Simulation summary

compound  case  method  remark  result
the reaction Mo((CH3)3CN)2(N(CH3)2)2* → Mo((CH3)3CN)2(CH3NCH2)(N(CH3)2)* + H* on Mo(110) precovered with 24.0 B per nm²  1.75 nm² cell  harmonic transition-state theory on RPBE//rev-vdW-DF2  the search may have missed a lower arrangement of the layer; the products may have a lower form, or attract  log10 of the backward rate constant in s⁻¹ (300 °C, per site at unit coverages) 9.1
surface reaction H2O2_ads → OOH_ads + H_ads on Ir(111) with 2.9 × 10¹⁴ cm⁻² of preadsorbed CH2CHCH2  in-plane cell area 1.03 nm²  harmonic transition-state theory on optB88-vdW//rev-vdW-DF2  the same calculation in rev-vdW-DF2 missed its lab check on clean surfaces' barriers; an adsorbed state may be short-lived  log10 of the backward rate constant in s⁻¹ (300 °C, per site at unit coverages) 6.7
dissociation of adsorbed CH3CH2I to adsorbed CH2CH2I and H on Ru(0001) with 2.5 preadsorbed acetylacetonate ligands per nm²  1.59 nm² cell, acac: acetylacetonate  harmonic transition-state theory on RPBE//rev-vdW-DF2  an adsorbed state may be short-lived; the barrier may be too high, as the path starts above the reactants' lowest state  log10 of the backward rate constant in s⁻¹ (300 °C, per site at unit coverages) 3.3
the reaction SiH2Cl2* → SiH2Cl* + Cl* on Si-terminated tetragonal WSi2(112) precovered with 14.5 Si per nm²  1.24 nm² cell  harmonic transition-state theory on RPBE//rev-vdW-DF2  the surface itself rearranges; the layer rearranges into a lower form than its reference; the search may have missed a lower arrangement of the layer  log10 of the backward rate constant in s⁻¹ (300 °C, per site at unit coverages) -3.6; log10 of the reaction probability per collision from the gas (300 °C) -9.2
reaction Si2H6* → 2 SiH3* on Co/Si-terminated CoSi(100) precovered with 13.7 Si per nm²  in-plane cell area 1.17 nm²  harmonic transition-state theory on RPBE//rev-vdW-DF2  -  log10 of the backward rate constant in s⁻¹ (300 °C, per site at unit coverages) -11.7; log10 of the reaction probability per collision from the gas (300 °C) -15.9
reaction Al(C2H5)2(Cp)* → Al(C2H5)2* + (Cp)* on Al/Cu-terminated η2-CuAl(001) (axes b < c < a)  -  harmonic transition-state theory on RPBE//rev-vdW-DF2  -  log10 of the backward rate constant in s⁻¹ (300 °C, per site at unit coverages) 4.2; log10 of the reaction probability per collision from the gas (300 °C) -10.0
reaction RhO(EtCp)* → RhO* + (EtCp)* on Rh(100)  -  harmonic transition-state theory on RPBE//rev-vdW-DF2  further bonds break past the saddle  log10 of the backward rate constant in s⁻¹ (300 °C, per site at unit coverages) 4.2
reaction SiH3CH3* → CH3* + SiH3* on Si-terminated tetragonal MoSi2(112) precovered with 6.5 CH3 per nm²  in-plane cell area 1.24 nm²  harmonic transition-state theory on r²SCAN+rVV10//rev-vdW-DF2  the same calculation in rev-vdW-DF2 missed its lab check on clean surfaces' barriers; the surface itself rearranges; the layer rearranges into a higher form than its reference, and a lower one may exist; the layer has a lower arrangement that the search missed; the barrier may be far too high, as the path may not begin at the reactant's lowest pose; counts from the reactant's rearranged layer; the top may be too high, as its layer is in a higher form than the reactant's; may include a further rebuilding of the surface  log10 of the backward rate constant in s⁻¹ (300 °C, per site at unit coverages) -7.3
the reaction SiHCl3* → SiHCl2* + Cl* on Si-terminated CoSi2(111) precovered with 3.4 (EtCp) per nm²  1.49 nm² cell  harmonic transition-state theory on RPBE//rev-vdW-DF2  the layer rearranges into a lower form than its reference; the layer has a lower arrangement that the search missed; the barrier may be too high, as the path starts above the reactants' lowest state; the barrier may be too low, as DFT didn't follow the whole path  log10 of the backward rate constant in s⁻¹ (300 °C, per site at unit coverages) 7.1
decomposition of chemisorbed or physisorbed RuH2(PF3)4 to surface-bound RuH(PF3)4 and H on Al/Ru-terminated RuAl(110)  -  harmonic transition-state theory on optB88-vdW//rev-vdW-DF2  the same calculation in rev-vdW-DF2 missed its lab check on barriers; an earlier saddle may be higher; further bonds break past the saddle  log10 of the backward rate constant in s⁻¹ (300 °C, per site at unit coverages) -1.9; log10 of the reaction probability per collision from the gas (300 °C) 0.0
surface step SiI3CH3* → CH3* + SiI3* on silicon/titanium-terminated C54-TiSi2(131), cell axes a < b < c  -  harmonic transition-state theory on rev-vdW-DF2  this method missed its lab check on barriers; it probably has a faster way to split; only an estimate, as no saddle converged  log10 of the backward rate constant in s⁻¹ (300 °C, per site at unit coverages) 7.1; log10 of the reaction probability per collision from the gas (300 °C) 0.0